tetragonal scheelite bismuth orthovanadate, Cd dopant on a Bi site, sublattice concentration 1/4 | HSE | calculated maximum gap around the Fermi energy 3.018 eV | calculated E_LUMO − E_HOMO 0.000 eV
Pd5AuAl6 (space group P2/m, #10), (001) slab, slab thickness = 19.5 Å | r²SCAN | work function Φ 4.81 eV
wolframite-type nickel(II) molybdate, Hf dopant on a Ni site, sublattice concentration 1/4 | r2SCAN+rVV10 (remark: not the ground state) | ΔE_sub -5.63 eV
Rb3CrH6 (space group Fm-3m) | GGA-PBEsol | electron effective mass m* 0.67 m₀